| Crystal | Space group | Theory | Calculated Eg [eV] |
|---|---|---|---|
| SrCa2PbTe4 | P2/m, no. 10 | evGW@r2SCAN | 3.13 |